{"compound": "SrSbO2Cl", "space_group": "P21/m", "system": "(010) surface, 6.2 Å film", "method": "r2SCAN+rVV10", "ionization potential [eV]": 5.44}
{"compound": "LiLuTe2", "space_group": "P-3m1, trigonal", "system": "(11-20) face, slab thickness = 8.4 Å", "method": "HSEsol", "ionization potential [eV]": 5.85}
{"compound": "Sc5SbSe5", "system": "(100) film, about 12 Å thick (on the ordered crystal's own axes), with Bi for the outermost Sc", "method": "optB88-vdW", "ionization potential [eV]": 4.16}
{"compound": "Y6NiBr10", "space_group": "P-1, triclinic", "system": "(0 0 1) face, slab thickness = 8.3 Å", "method": "r2SCAN", "ionization potential [eV]": 4.08}
{"compound": "perovskite BaHfS3", "system": "(0 0 1) face, slab thickness = 10.4 Å", "method": "PBEsol", "remark": "doubtful: the cells may differ in a second way, such as a distortion that only some of them made, so their differences needn't come from the stated change", "ionization potential [eV]": 5.83}
{"compound": "ScSbO4", "space_group": "P21/c", "system": "(001) surface, 7.9 Å film", "method": "PBEsol", "ionization potential [eV]": 6.78}
{"compound": "ordered GaSe0.5S0.5", "space_group": "Imm2, orthorhombic", "system": "two-dimensional structure, 2-layer-thick film", "method": "r2SCAN+D3(BJ)", "ionization potential [eV]": 5.91}
{"compound": "HfSSe", "space_group": "P21/m, monoclinic", "system": "two-dimensional structure, layer number N = 1", "method": "MGGAC", "ionization potential [eV]": 6.54}
{"compound": "YSeO3F", "space_group": "P21/c, monoclinic", "system": "(0 0 1) face, slab thickness = 3.5 Å", "method": "r2SCAN", "ionization potential [eV]": 7.75}
{"compound": "TiPtSe4", "system": "two-dimensional structure", "method": "PBEsol", "ionization potential [eV]": 5.24}
{"compound": "CdCN2", "space_group": "R-3m, rhombohedral", "system": "(11-20) face, slab thickness = 12.3 Å", "method": "r2SCAN", "ionization potential [eV]": 5.08}
{"compound": "GaAl3BAs5", "space_group": "Imm2, orthorhombic", "system": "(1 0 0) face, slab thickness = 3.9 Å", "method": "PBEsol", "ionization potential [eV]": 5.24}
{"compound": "Ba2TbSbO6", "space_group": "Fm-3m, cubic", "system": "(1 1 0) face, slab thickness = 8.9 Å", "method": "HSE06", "ionization potential [eV]": 5.12}
{"compound": "BiNO4", "space_group": "Aem2, orthorhombic", "system": "two-dimensional structure, 2-layer-thick film", "method": "rVV10", "ionization potential [eV]": 8.19}
{"compound": "ordered In0.4Al0.6P", "space_group": "C2, monoclinic", "system": "(1 0 0) face, slab thickness = 8.9 Å", "method": "PBEsol+D3(BJ)", "ionization potential [eV]": 4.55}
{"compound": "BaAl2Te4", "space_group": "P4/nbm, tetragonal", "system": "(1 0 0) face, slab thickness = 16.9 Å", "method": "BEEF-vdW", "ionization potential [eV]": 5.74}
{"compound": "CdHg2S3", "space_group": "Cc", "system": "(010) surface, 18.6 Å film", "method": "HSE06", "ionization potential [eV]": 6.15}
{"compound": "Rb2PBr5", "system": "thin film exposing the (100) face, ~12 Å thick, indexed on the ordered crystal's axes, outermost Br replaced by Cl", "method": "HSE12s", "ionization potential [eV]": 6.14}
{"compound": "Ga2AlAsTe3", "space_group": "Cm, monoclinic", "system": "(0 1 0) face, slab thickness = 10.2 Å", "method": "MS0", "ionization potential [eV]": 4.99}
{"compound": "Sr5S4Se", "space_group": "C2/m", "system": "(100) surface, 6.1 Å film", "method": "HSE06", "ionization potential [eV]": 4.00}
{"compound": "Ga3N2P", "space_group": "Imm2, orthorhombic", "system": "(1 0 0) face, slab thickness = 6.8 Å", "method": "HSE06", "ionization potential [eV]": 6.03}
{"compound": "SrPuO4", "space_group": "R-3m", "system": "(11-20) surface, 3.9 Å film", "method": "LDA+U", "ionization potential [eV]": 4.86}
{"compound": "γ-PdCl2", "space_group": "P21/c", "system": "sheet, 2 layers", "method": "HSE06", "ionization potential [eV]": 7.63}
{"compound": "MgCu2SiSSe3", "space_group": "Cm", "system": "(010) surface, 7.9 Å film", "method": "PBEsol+D3", "ionization potential [eV]": 5.54}
{"compound": "Sb6SSe3Te5", "space_group": "Cm, monoclinic", "system": "two-dimensional structure, layer number N = 1", "method": "HSE06+D3", "remark": "doubtful", "ionization potential [eV]": 5.39}
{"compound": "RbKZn2P2", "space_group": "P-3m1", "system": "(11-20) surface, 4.0 Å film", "method": "r2SCAN+rVV10", "ionization potential [eV]": 3.21}
{"compound": "ordered In0.5Ga0.5N", "space_group": "Pmc21, orthorhombic", "system": "(0 1 0) face, slab thickness = 11.6 Å", "method": "r2SCAN", "ionization potential [eV]": 4.90}
{"compound": "GeSc2Te4", "space_group": "I-4m2", "system": "(100) surface, 5.8 Å film", "method": "HSE06", "ionization potential [eV]": 5.26}
{"compound": "Ti2RuNiSb2", "space_group": "I-42d", "system": "(110) surface, 6.3 Å film", "method": "HSE06", "ionization potential [eV]": 4.36}
{"compound": "KNaZnO2", "space_group": "C2/c, monoclinic", "system": "(0 0 1) face, slab thickness = 4.4 Å", "method": "HSE06", "ionization potential [eV]": 4.53}
{"compound": "LaCoPdP2", "space_group": "P4/nmm", "system": "(110) surface, 4.1 Å film", "method": "HSE12", "ionization potential [eV]": 3.53}
{"compound": "MgZn2N2", "space_group": "P-3m1, trigonal", "system": "(11-20) face, slab thickness = 9.9 Å", "method": "TM", "ionization potential [eV]": 4.43}